Calculated properties

When Sr₂Ni₄GeP₃ [P-4m2] is calculated with r2SCAN meta-GGA (remark: metallic, and in good metals electrons carry most of the heat), the Pugh ratio (K/G) is 1.79, the longitudinal speed of sound is 5.59 km/s, the transverse sound velocity is 3.17 km/s, the average elastic wave velocity v_m is 3.52 km/s, the Debye temperature T_D is 418 K and the κ_min is 1.1 W/m·K.